[DFT-r2SCAN] Ca2Au3In [Fmmm]: plasma energy = 4.92 eV, Fermi velocity vF (rms) = 6.85 ×10⁵ m/s, ρ0λ product = 16.0 ×10⁻¹⁶ Ω m², ωp,min = 4.79 eV, ωp,max = 5.04 eV, best-axis ρλ = 15.3 ×10⁻¹⁶ Ω m²
[DFT-r2SCAN] stephanite (Ag5SbS4): occupied S 3p band center relative to the valence band maximum = -3.27 eV
[r²SCAN+rVV10] Sr3Ca4Bi4 [#71]: total magnetic moment per atom = 0.18 μB per atom
[DFT-r2SCAN] BaCrSe2F [#11]: effective electron mass in the b direction = 0.45 m0, c-axis electron effective mass = 1.2 m0, electron effective mass perpendicular to the bc plane = 13 m0
[DFT-r2SCAN] Lu2NiSn6 [#65]: ρλ figure of merit along the worst transport axis = 41.5 ×10⁻¹⁶ Ω m²
[DFT-r2SCAN] orthorhombic SrIrO3: average Bader volume of Sr = 15.0 Å3, average Bader volume of Ir = 12.2 Å3, average Bader volume of O = 11.5 Å3
[DFT-r2SCAN] Ti4Nb2In2C [#139]: ε″ (interband, 3 eV) = 16, ε″ (interband, 5 eV) = 11
[DFT-r2SCAN] Co2NiPt8 [#12]: number of electrons in occupied 3d states per Co atom = 7.6, DOS-weighted average of E − EF over occupied Co 3d states = -2.81 eV, number of electrons in occupied 3d states per Ni atom = 8.7, DOS-weighted average of E − EF over occupied Ni 3d states = -2.01 eV, number of electrons in occupied 5d states per Pt atom = 9.0, DOS-weighted average of E − EF over occupied Pt 5d states = -3.57 eV
[r²SCAN+U] Li2CrVO4 [P2/m]: first-neighbor distance r(Cr–O) = 2.00 Å, first-neighbor distance r(V–O) = 2.01 Å, first-neighbor distance r(Li–O) = 2.10 Å
[r²SCAN+rVV10] C16H16CuN2S4 [#14]: Cu local moment = 0.41 μB
[DFT-r2SCAN] La2Rh3CuSn4 [#115]: 450 nm reflectance = 37 %, 550 nm reflectance = 47 %, 633 nm reflectance = 49 %, 650 nm reflectance = 50 %
[r²SCAN+U] manganous fluoride (MnF2) [#205]: average Bader volume of Mn = 10.1 Å3, average Bader volume of F = 13.0 Å3